When the reaction O-H* + HfCpCl3 → O-Hf(C5H5)Cl2* + HCl (HfCpCl3 = trichloro(cyclopentadienyl)hafnium) at a full inhibitor layer of (dimethylamino)trimethylsilane (bound by SiMe3(NMe2) + H* → SiC3H9* + C2H7N; 2.8 per nm²) on a-SiO₂ with a surface OH coverage of 4.1 per nm² (1.45 nm² slab cell, gas phase at 10 Pa) is calculated with transition-state theory on optB88-vdW//r²SCAN+rVV10 (remark: not checked against measurements; one patch of a glass that a learned potential made; the slab has a lower form; with estimated vibrations), the log10 of the surface reaction rate constant relative to the adsorbed state, k in s⁻¹, T = 250 °C is -8.2.